{"formula": "ScMgPd2Al2", "sg": "P-3m1", "xc": "DFT (r2SCAN)", "interband ε2 (0.5 eV)": 75, "interband ε2 (0.75 eV)": 31, "interband ε2 (1 eV)": 19, "interband ε2 (1.25 eV)": 17, "interband ε2 (1.5 eV)": 19, "interband ε2 (2 eV)": 9.1}
{"formula": "Sc4Ag3Al", "sg": "R-3m", "xc": "DFT (r2SCAN)", "interband ε2 (3 eV)": 7.9, "interband ε2 (5 eV)": 7.0}
{"formula": "FeTi6N4", "sg": "Cmcm", "xc": "DFT (r2SCAN)", "interband ε2 (3 eV)": 13, "interband ε2 (5 eV)": 8.1}
{"formula": "La5RhZn2", "sg": "Pbam", "xc": "DFT (r2SCAN)", "interband ε2 (0.5 eV)": 85, "interband ε2 (0.75 eV)": 50, "interband ε2 (1 eV)": 43, "interband ε2 (1.25 eV)": 34, "interband ε2 (1.5 eV)": 29, "interband ε2 (2 eV)": 19}
{"formula": "MgTiZn2", "sg": "P4/mmm", "xc": "DFT (r2SCAN)", "interband ε2 (3 eV)": 22, "interband ε2 (5 eV)": 5.3}
{"formula": "Ca2Au3Zn4Sn", "sg": "P-4m2", "xc": "DFT (r2SCAN)", "interband ε2 (3 eV)": 6.6, "interband ε2 (5 eV)": 5.7}
{"formula": "Ni12SiSb3", "sg": "P4/mmm", "xc": "DFT (r2SCAN)", "interband ε2 (0.5 eV)": 32, "interband ε2 (0.75 eV)": 24, "interband ε2 (1 eV)": 45, "interband ε2 (1.25 eV)": 49, "interband ε2 (1.5 eV)": 45, "interband ε2 (2 eV)": 21}
{"formula": "Pd4Cu3Bi", "sg": "P4/mmm", "xc": "DFT (r2SCAN)", "interband ε2 (0.5 eV)": 83, "interband ε2 (0.75 eV)": 56, "interband ε2 (1 eV)": 37, "interband ε2 (1.25 eV)": 30, "interband ε2 (1.5 eV)": 27, "interband ε2 (2 eV)": 18}
{"formula": "Zr4SnN3", "sg": "P63/mmc", "xc": "DFT (r2SCAN)", "interband ε2 (0.5 eV)": 52, "interband ε2 (0.75 eV)": 41, "interband ε2 (1 eV)": 45, "interband ε2 (1.25 eV)": 38, "interband ε2 (1.5 eV)": 31, "interband ε2 (2 eV)": 26}
{"formula": "Pd15PtZn4", "sg": "P4/mmm", "xc": "DFT (r2SCAN)", "interband ε2 (0.5 eV)": 98, "interband ε2 (0.75 eV)": 66, "interband ε2 (1 eV)": 42, "interband ε2 (1.25 eV)": 29, "interband ε2 (1.5 eV)": 25, "interband ε2 (2 eV)": 17}
{"formula": "La5PdGa2", "sg": "Pbam", "xc": "DFT (r2SCAN)", "interband ε2 (3 eV)": 7.7, "interband ε2 (5 eV)": 6.2}
{"formula": "TiRh6Al5", "sg": "Cmmm", "xc": "DFT (r2SCAN)", "interband ε2 (3 eV)": 17, "interband ε2 (5 eV)": 8.0}
{"formula": "NbRhB3", "sg": "Cmcm", "xc": "DFT (r2SCAN)", "interband ε2 (3 eV)": 17, "interband ε2 (5 eV)": 9.7}
{"formula": "Sc5Ru6Sn", "sg": "Cmmm", "xc": "DFT (r2SCAN)", "interband ε2 (3 eV)": 15, "interband ε2 (5 eV)": 14}
{"formula": "Nb5As3", "sg": "Pnma", "xc": "DFT (r2SCAN)", "interband ε2 (3 eV)": 15, "interband ε2 (5 eV)": 11}
{"formula": "Sc6RhSb2", "sg": "P-62m", "xc": "DFT (r2SCAN)", "interband ε2 (0.5 eV)": 51, "interband ε2 (0.75 eV)": 35, "interband ε2 (1 eV)": 30, "interband ε2 (1.25 eV)": 29, "interband ε2 (1.5 eV)": 19, "interband ε2 (2 eV)": 11}